compound & space group & system & functional & remark & result \\
\hline
AgInC4N4 & P-43m & at 6 GPa & DFT-LDA & without LO-TO splitting & top zone-centre optical mode 2340 cm⁻¹ \\
B20 RuSi & - & under biaxial strain of -3% in the (111) plane & GAM & - & strain energy 41.91 meV/atom; half-trace of the in-plane stress tensor (compression negative) -17.98 GPa \\
Cd2HgS2Te & Imm2 & - & HSE06 hybrid DFT & - & theoretical band gap Eg 0.8 eV \\
NiCoGa2 intermetallic & P4/mmm & - & HISS & - & average volume per atom 12 Å³/atom \\